Calculated properties

ordered In0.25Ga0.25Al0.5P in Cm, -4.5% biaxial (001) strain at constant perpendicular cell length by PBEsol -> low-frequency dielectric constant 11